{"compound": "Mg and Si co-doped wurtzite AlN (12.5% and 12.5% of cation sites, respectively)", "system": "stress-free, one quasi-random Al36Mg6Si6N48 cell", "method": "HSE06 hybrid DFT", "κ_⊥ (static, perpendicular to c, fixed strain)": 8.02, "c-axis static dielectric constant, strain-clamped": 9.36}
{"compound": "bixbyite indium oxide", "space_group": "Ia-3", "system": "F interstitial, charge 0, spin 1/2, about C1 symmetry, nucleus: In with 6 O at 2.10 to 2.23 Å, 2.11 Å from the atom with the most spin", "method": "HSE06 hybrid DFT", "remark": "the isotropic part lacks core polarization", "A_iso(¹¹⁵In) [MHz]": -117, "axial component of the ¹¹⁵In hyperfine tensor, (A∥ − a_iso)/2 [MHz]": -1.18}